DFT-PBEsol gives MnSi₄ (Im-3m, No. 229) (constrained to the MnGe₄ lattice) a lowest optical-branch frequency at the BZ center (negative for an imaginary mode) of -132.6 cm^-1.
DFT-PBEsol gives CsScS₂ (P6₃/mmc, No. 194) (-4.5% axial strain in the [1-100] direction) a lowest optical-branch frequency at the BZ center (negative for an imaginary mode) of 49.61 cm^-1.
SevenNet-l3i5 (machine-learned potential) predicts that Sc₃In₂GaN₆ (Amm2, No. 38) has a lowest optical-branch frequency at the BZ center (negative for an imaginary mode) of -74.12 cm^-1.
MACE-MPA-0 (machine-learned potential) gives MgAl₄ (I4/m, No. 87) a lowest optical-branch frequency at the BZ center (negative for an imaginary mode) of 167.4 cm^-1.
PET-OMat-S (machine-learned potential) gives LuNi2Si2 (I4/mmm) (-2% uniaxial strain along [100]) a lowest optical-branch frequency at the BZ center (negative for an imaginary mode) of 136.9 cm^-1.
GFN1-xTB (tight binding) predicts that GaAl4PAs4 (Imm2) (at 6 GPa) has a lowest optical-branch frequency at the BZ center (negative for an imaginary mode) of 25.86 cm^-1.
GFN1-xTB (tight binding) predicts that B20 CoSi (P213) (+1.5% uniaxial strain along [111]) has a lowest optical-branch frequency at the BZ center (negative for an imaginary mode) of 162.8 cm^-1.
MACE-MPA-0 (machine-learned potential) gives molybdenum diarsenide (C2/m, No. 12) (+4.5% axial strain in the [001] direction) a lowest optical-branch frequency at the BZ center (negative for an imaginary mode) of 126.5 cm^-1.